Simulation summary

Q: What does DFT-PBEsol give for ordered InTe0.5S0.5 in R-3m?
A: The formation energy is -0.3 eV atom⁻¹.

Q: What does PET-MAD-S 1.6 (machine-learned potential) give for Ti2P4Se in P-6m2?
A: The formation energy is -0.1 eV atom⁻¹.

Task: estimate the DFT-PBE result for ScYO3 in R3c.
Answer: formation energy -3.5 eV atom⁻¹

Q: What does r2SCAN+rVV10 give for Mn2GaAl2Pb in P4mm (remark: doubtful: it includes the strain energy of another functional's geometry)?
A: The formation energy is 0.0 eV atom⁻¹.

Q: What does DFT (LDA) give for ordered In0.6Ga0.4P in R3m?
A: The formation energy is -0.3 eV atom⁻¹.

Task: estimate the DFT (LDA) result for ordered Ge0.5Si0.5C in P3m1.
Answer: formation energy 0.1 eV atom⁻¹

Q: What does PW91 give for CuCoNiAl in F-43m (remark: not the ground state; doubtful: it includes the strain energy of another functional's geometry)?
A: The formation energy is -0.2 eV atom⁻¹.

Q: What does PET-MAD-S 1.6 (machine-learned potential) give for SnBiBr in P3m1 (remark: doubtful: it includes the strain energy of another functional's geometry)?
A: The formation energy is -0.1 eV atom⁻¹.